{"compound": "AlB2-type BaGa2", "space_group": "P6/mmm", "method": "HSE", "elastic constant C33 [GPa]": 71.62, "elastic constant C44 [GPa]": 25.43, "Voigt-Reuss-Hill Poisson ratio ν_VRH": 0.202, "polycrystalline longitudinal sound velocity [km/s]": 3.866, "isotropic aggregate VS [km/s]": 2.362, "elastic Debye temperature θD [K]": 252.0}